First-principles data

1. Al3In2P7Tl2 (R3m, #160): r2SCAN directional harmonic mean hole mass ⟨1/mh*⟩⁻¹ 0.167 m0
2. LiH4PCO3 (P21/c, #14), +2.4% uniaxial strain along [010]: LDA (remark: doubtful) directional harmonic mean hole mass ⟨1/mh*⟩⁻¹ 3.760 m0
3. BiTlSeTe (P-6m2): r2SCAN directional harmonic mean hole mass ⟨1/mh*⟩⁻¹ 0.205 m0, Voigt–Reuss–Hill shear modulus 17.27 GPa, Hill-averaged Young's modulus 44.59 GPa, elastic stiffness c11 58.58 GPa, elastic stiffness c12 26.02 GPa
4. Ag2Ca2SSe4Zr (Cm, #8): MS0 directional harmonic mean hole mass ⟨1/mh*⟩⁻¹ 0.485 m0